Calculated properties

sphalerite zinc(II) selenide was studied in QSGW with the vertex, where its fundamental gap from vertex-corrected quasiparticle self-consistent GW equals 3.03 eV and its vertex-corrected QSGW direct band gap equals 3.03 eV. In the lab, ZnSe (F-43m) shows a band gap of 2.8 eV (bulk) and a band gap of 2.71 eV (298 K).